First-principles data

Compound & Space group & System & Theory & Remark & Result \\
\hline
rhombohedral Ga1 In7 O12 & R3̄, no. 148 & - & r²SCAN & - & calculated band gap 1.84 eV \\
rhombohedral Hf2 In1 S6 Zr1 & R3̄, no. 148 & (0001) facet & r2SCAN+rVV10 & - & surface energy 0.14 J/m2 \\
tetragonal O20 P3 V5 & P4̄, no. 81 & - & HSE & - & calculated band gap 3.36 eV \\
monoclinic Ba6 Ge4 K2 Te5 & C2, no. 5 & (121̄) facet & r2SCAN+rVV10 & - & surface energy 0.37 J/m2 \\
hexagonal Pt4 Sn5 & P6₃/mmc, no. 194 & - & r²SCAN & - & volume 21.1 Å³/atom \\
Rb7Ce4GdS12 & P2/m & - & r2SCANh & the magnetic order is undecided & net moment 0.38 μB/atom \\
tetragonal Be1 Mg1 O2 & I4̄2d, no. 122 & - & r²SCAN & - & volume 9.0 Å³/atom \\
monoclinic Lu₂Si₂O₇ (lutetium pyrosilicate) & P2₁/c, no. 14 & - & r²SCAN & - & net moment 0.00 μB/atom \\
monoclinic O4 Sn1 Ti1 & P2/c, no. 13 & - & G0W0 with the Bethe-Salpeter equation (from r2SCAN) & - & energy of the lowest direct exciton by G0W0 and the Bethe-Salpeter equation 4.19 eV; calculated binding energy of the exciton that the optical gap counts 0.64 eV \\
trigonal Ni1 Pd2 Te4 & P3m1, no. 156 & (0001) facet & RPBE & - & adsorption energy of O by RPBE 1.86 eV; adsorption energy of OH by RPBE 1.01 eV; adsorption energy of O less that of OH by RPBE 0.85 eV \\
triclinic B1 La1 N2 & P1̄, no. 2 & (11̄0) facet & r²SCAN & - & surface energy 1.07 J/m2 \\
monoclinic Mg1 N5 Y1 Zr3 & C2/m, no. 12 & - & GGA-PBEsol & - & density 6.29 g/cm³; energy above competing phases 60 meV/atom; states at Fermi level 0.17 per eV per atom \\